1. GeTe (germanium monotelluride) in Pnma, (101) facet, Ge termination above Ge: r²SCAN+rVV10 Ge surface-atom displacement along the outward normal, referenced to the slab center -0.80 angstrom
2. Nb2Te3O11 in P2_12_12, (010) facet, O termination above Te: r2SCAN O surface-atom displacement along the outward normal, referenced to the slab center -0.09 angstrom
3. Rh2TaCa in P4/mmm, (102) facet, Rh termination above CaTa: r2SCAN Rh surface-atom displacement along the outward normal, referenced to the slab center -0.23 angstrom
4. NiLaO3 in Pnma, (100) facet, O termination above LaNiO: r2SCAN O surface-atom displacement along the outward normal, referenced to the slab center -0.27 angstrom
5. Sc5Ag4Zn in P4/mmm, (110) surface, ending in Sc5Ag4Zn over Sc5Ag4Zn: r2SCAN Sc surface-atom displacement along the outward normal, referenced to the slab center 0.00 angstrom, Ag surface-atom displacement along the outward normal, referenced to the slab center -0.18 angstrom, Zn surface-atom displacement along the outward normal, referenced to the slab center -0.06 angstrom
6. Na2AgAs in Cmcm, (110) surface, ending in Na over As: r2SCAN Na surface-atom displacement along the outward normal, referenced to the slab center -0.26 angstrom
7. Al5Ir6Mn in Cmmm, (010) facet, Ir2Al2 termination above MnIr2Al: r2SCAN Al surface-atom displacement along the outward normal, referenced to the slab center 0.10 angstrom, Ir surface-atom displacement along the outward normal, referenced to the slab center -0.11 angstrom
8. Sn3Se4 in R-3m, (01-111) facet, Se termination above Sn: r²SCAN+rVV10 Se surface-atom displacement along the outward normal, referenced to the slab center -0.12 angstrom